According to LDA, a (100) slab of TaNbSn intermetallic (I4mm) (12.3 Å film) (remark: doubtful: it includes the strain energy of another functional's geometry) has a surface energy per unit area of 2.47 J m-2.